Computed values

| Formula | Space group | Functional | Remark | Mixing energy relative to Ge and As in the R-3m structure [meV atom⁻¹] |
|---|---|---|---|---|
| Ge5As | C2/m | PET-OMat-S (machine-learned potential) | doubtful: the cell and its end members may not have kept one structure | -34.71 |